Q: What does HSE give for NaBiSe₂ (space group R3̄m, rhombohedral)?
A: The calculated bandgap is 1.69 eV.

Q: What does PET-OMAD-S (machine-learned potential) give for Rh₄Bi₄Se₃S (space group R3, rhombohedral) (uniaxially strained by +1.6% along [112̄0])?
A: The cell volume per atom is 20.4 Å3/atom.

Task: estimate the GGA-PBEsol result for InSb₂S (space group P1̄, triclinic) (using the InSb₂Se cell parameters) (remark: without LO-TO splitting).
Answer: top zone-centre optical mode 268 cm^-1

Task: estimate the r2SCAN+D3(BJ)-ATM result for CaAg₂ (space group Imma, orthorhombic) (ε_biax = +1.5% in the (010) plane).
Answer: D(E) averaged from about 0.2 eV below to about 0.2 eV above EF 0.350 states/eV per atom, E(ε) − E(0) 3.851 meV/atom and mean biaxial stress (tension positive) 1.754 GPa

Q: What does r²SCAN give for CoHgC₄N₄Se₃S (space group P1, triclinic) (remark: without LO-TO splitting)?
A: The top zone-centre optical mode is 2183 cm^-1.

Task: estimate the r2SCAN0 result for SrZnP (space group C2/m, monoclinic).
Answer: calculated bandgap 1.74 eV

Q: What does PET-MAD-S 1.6 (machine-learned potential) give for L12 PtAu3 (space group Pm-3m)?
A: The minimum optical phonon frequency ω_min at the Γ point (imaginary modes negative) is 88.05 cm^-1.

Q: What does G0W0+BSE give for SiO2 (space group C2) (-2.4% biaxial strain in the (010) plane, other dimensions held)?
A: The binding energy of the first direct exciton is 1.305 eV and the 589 nm refractive index with excitonic contributions included is 1.481.
In experiments on unstrained SiO2 (quartz, P3121), the refractive index is 1.544 (at 589 nm, birefringent). In experiments on unstrained SiO2 (α-quartz, P3121), the exciton binding energy is 0.6 eV (single crystal, approximate, absorption edge minus first exciton peak).